Li2SrSiSe4 [I-42m, No. 121]
functional: r²SCAN + SOC
valence-band spin splitting Δ_v: 2 meV
linear-in-k valence-band spin-splitting parameter: 0.10 eV Å
energy separation of the spin-split conduction bands: 0.00 meV

Sb6O13 [P21/m, No. 11]
functional: r²SCAN + SOC
valence-band spin splitting Δ_v: 0.00 meV
linear-in-k valence-band spin-splitting parameter: 0.00 eV Å
energy separation of the spin-split conduction bands: 0.00 meV
spin-splitting coefficient α_CB: 0.00 eV Å

K2HgZn2H6 [P-1, No. 2]
functional: r²SCAN + SOC
valence-band spin splitting Δ_v: 0.00 meV
linear-in-k valence-band spin-splitting parameter: 0.00 eV Å
energy separation of the spin-split conduction bands: 0.00 meV
spin-splitting coefficient α_CB: 0.00 eV Å

BaAl4Se7 [Pmn21, No. 31]
functional: r²SCAN + SOC
valence-band spin splitting Δ_v: 0.00 meV
energy separation of the spin-split conduction bands: 0.00 meV

YBiSe3 [R3m]
functional: r²SCAN + SOC
valence-band spin splitting Δ_v: 88 meV
linear-in-k valence-band spin-splitting parameter: 0.83 eV Å
energy separation of the spin-split conduction bands: 280 meV
spin-splitting coefficient α_CB: 2.4 eV Å

PdF2 [P21/c, No. 14]
functional: r²SCAN + SOC
valence-band spin splitting Δ_v: 0.00 meV
linear-in-k valence-band spin-splitting parameter: 0.00 eV Å
energy separation of the spin-split conduction bands: 0.00 meV
spin-splitting coefficient α_CB: 0.00 eV Å

C32H30N6O6V2 [P-1, No. 2]
functional: r²SCAN + SOC
valence-band spin splitting Δ_v: 0.00 meV
linear-in-k valence-band spin-splitting parameter: 0.00 eV Å
energy separation of the spin-split conduction bands: 0.00 meV
spin-splitting coefficient α_CB: 0.00 eV Å

Sr2MoO5 [P1, No. 1]
functional: r²SCAN + SOC
valence-band spin splitting Δ_v: 0.00 meV
energy separation of the spin-split conduction bands: 7 meV
spin-splitting coefficient α_CB: 0.07 eV Å

GaSeI [Pca21]
functional: r²SCAN + SOC
valence-band spin splitting Δ_v: 10 meV
linear-in-k valence-band spin-splitting parameter: 0.26 eV Å
energy separation of the spin-split conduction bands: 0.00 meV
spin-splitting coefficient α_CB: 0.06 eV Å

Na3Au(S2O3)2·2H2O [P21/c, No. 14]
functional: r²SCAN + SOC
valence-band spin splitting Δ_v: 0.00 meV
linear-in-k valence-band spin-splitting parameter: 0.00 eV Å
energy separation of the spin-split conduction bands: 0.00 meV
spin-splitting coefficient α_CB: 0.00 eV Å

CaGeO3 [I41/a]
functional: r²SCAN + SOC
valence-band spin splitting Δ_v: 0.00 meV
linear-in-k valence-band spin-splitting parameter: 0.00 eV Å
energy separation of the spin-split conduction bands: 0.00 meV
spin-splitting coefficient α_CB: 0.00 eV Å

CaCd3O4 [Cmmm, No. 65]
functional: r²SCAN + SOC
valence-band spin splitting Δ_v: 0.00 meV
linear-in-k valence-band spin-splitting parameter: 0.00 eV Å
energy separation of the spin-split conduction bands: 0.00 meV
spin-splitting coefficient α_CB: 0.00 eV Å

YAg(CO3)2 [C2/c, No. 15]
functional: r²SCAN + SOC
valence-band spin splitting Δ_v: 0.00 meV
linear-in-k valence-band spin-splitting parameter: 0.00 eV Å
energy separation of the spin-split conduction bands: 0.00 meV
spin-splitting coefficient α_CB: 0.00 eV Å

C12H11CdN9O3 [C2]
functional: r²SCAN + SOC
valence-band spin splitting Δ_v: 0.00 meV
energy separation of the spin-split conduction bands: 0.00 meV

MgMoPoO6 [P21212]
functional: r²SCAN + SOC
valence-band spin splitting Δ_v: 2 meV
energy separation of the spin-split conduction bands: 23 meV
spin-splitting coefficient α_CB: 0.30 eV Å

Pb2MgO2Cl2 [C2/m, No. 12]
functional: r²SCAN + SOC
valence-band spin splitting Δ_v: 0.00 meV
linear-in-k valence-band spin-splitting parameter: 0.00 eV Å
energy separation of the spin-split conduction bands: 0.00 meV
spin-splitting coefficient α_CB: 0.00 eV Å

YAgSeS [P21, No. 4]
functional: r²SCAN + SOC
valence-band spin splitting Δ_v: 0.00 meV
linear-in-k valence-band spin-splitting parameter: 0.07 eV Å
energy separation of the spin-split conduction bands: 0.00 meV

AcBiSnO6 [P-31c, No. 163]
functional: r²SCAN + SOC
valence-band spin splitting Δ_v: 0.00 meV
linear-in-k valence-band spin-splitting parameter: 0.00 eV Å
energy separation of the spin-split conduction bands: 0.00 meV
spin-splitting coefficient α_CB: 0.00 eV Å

CaPdO3 [Imma, No. 74]
functional: r²SCAN + SOC
valence-band spin splitting Δ_v: 0.00 meV
linear-in-k valence-band spin-splitting parameter: 0.00 eV Å
energy separation of the spin-split conduction bands: 0.00 meV
spin-splitting coefficient α_CB: 0.00 eV Å

C12H16N2OS [P-1]
functional: r²SCAN + SOC
valence-band spin splitting Δ_v: 0.00 meV
linear-in-k valence-band spin-splitting parameter: 0.00 eV Å
energy separation of the spin-split conduction bands: 0.00 meV
spin-splitting coefficient α_CB: 0.00 eV Å

Cs3LuAs2 [Ibam, No. 72]
functional: r²SCAN + SOC
valence-band spin splitting Δ_v: 0.00 meV
linear-in-k valence-band spin-splitting parameter: 0.00 eV Å
energy separation of the spin-split conduction bands: 0.00 meV
spin-splitting coefficient α_CB: 0.00 eV Å

CsNaSi2O5 [Pna21, No. 33]
functional: r²SCAN + SOC
valence-band spin splitting Δ_v: 0.00 meV
energy separation of the spin-split conduction bands: 0.00 meV

Ba3Sb2O [Pbam, No. 55]
functional: r²SCAN + SOC
valence-band spin splitting Δ_v: 0.00 meV
linear-in-k valence-band spin-splitting parameter: 0.00 eV Å
energy separation of the spin-split conduction bands: 0.00 meV
spin-splitting coefficient α_CB: 0.00 eV Å

KAgTiF6 [P312]
functional: r²SCAN + SOC
valence-band spin splitting Δ_v: 0.00 meV
energy separation of the spin-split conduction bands: 0.00 meV

Na2NiSeS [Cmc21]
functional: r²SCAN + SOC
valence-band spin splitting Δ_v: 13 meV
linear-in-k valence-band spin-splitting parameter: 0.13 eV Å
energy separation of the spin-split conduction bands: 24 meV

C14H12N2O6 [P21/c, No. 14]
functional: r²SCAN + SOC
valence-band spin splitting Δ_v: 0.00 meV
linear-in-k valence-band spin-splitting parameter: 0.00 eV Å
energy separation of the spin-split conduction bands: 0.00 meV
spin-splitting coefficient α_CB: 0.00 eV Å

Cs2RbNp3O12 [R-3m, No. 166]
functional: r²SCAN + SOC
valence-band spin splitting Δ_v: 0.00 meV
linear-in-k valence-band spin-splitting parameter: 0.00 eV Å
energy separation of the spin-split conduction bands: 0.00 meV
spin-splitting coefficient α_CB: 0.00 eV Å

BiAsO4 [Pmn21]
functional: r²SCAN + SOC
valence-band spin splitting Δ_v: 29 meV
energy separation of the spin-split conduction bands: 620 meV

CaSb4O4(SO4)2(OH)2·2H2O [C2/c]
functional: r²SCAN + SOC
valence-band spin splitting Δ_v: 0.00 meV
linear-in-k valence-band spin-splitting parameter: 0.00 eV Å
energy separation of the spin-split conduction bands: 0.00 meV
spin-splitting coefficient α_CB: 0.00 eV Å

Li2InSbS4 [P2/m, No. 10]
functional: r²SCAN + SOC
valence-band spin splitting Δ_v: 0.00 meV
linear-in-k valence-band spin-splitting parameter: 0.00 eV Å
energy separation of the spin-split conduction bands: 0.00 meV
spin-splitting coefficient α_CB: 0.00 eV Å

BaGe7P12 [R-3, No. 148]
functional: r²SCAN + SOC
valence-band spin splitting Δ_v: 0.00 meV
linear-in-k valence-band spin-splitting parameter: 0.00 eV Å
energy separation of the spin-split conduction bands: 0.00 meV
spin-splitting coefficient α_CB: 0.00 eV Å

CsScSiS4 [P21/m, No. 11]
functional: r²SCAN + SOC
valence-band spin splitting Δ_v: 0.00 meV
linear-in-k valence-band spin-splitting parameter: 0.00 eV Å
energy separation of the spin-split conduction bands: 0.00 meV
spin-splitting coefficient α_CB: 0.00 eV Å